Simulation summary

Task: estimate the r2SCAN+rVV10 result for wz-Al0.67Sc0.33N with a cation-site Y concentration of 16.7% ((0001) film, εxx = εyy = +2%, single SQS cell (Al24Sc16Y8N48)).
Answer: mean in-plane stress (tensile positive) 3.8 GPa